interstitial O in a-InGaZnO4 at a reduced density of 5.24 g/cm³, at a site where it rests at charge 0 as a peroxide ion, with O bonded to In at 2.18 Å, In at 2.21 Å, and O bonded to Ga at 1.96 Å, In at 2.22 Å by DD-PBE0 (remark: a learned potential made the glass; not checked against measurements, and a related check on crystals missed; a single hole may be bound too weakly; one site in one model; a lower form of another sort isn't counted) → effective U of the defect -1.19 eV